Calculated properties

With HSE06 hybrid DFT, we obtain for BeSiN₂ (space group Pbam) a calculated band gap Eg of 6.4 eV.
With r2SCAN meta-GGA, we obtain for the B2 PdBe (110) surface an electron work function of 5.1 eV.
Calculations on MgBe4N3 (space group P-3m1) (no spin) with r2SCAN meta-GGA yield an E_form of -1.0 eV per atom.
With r2SCAN+rVV10, we obtain for the Al₂S₃ (10-10) surface (space group P31c) a γ_surf of 0.8 J/m2.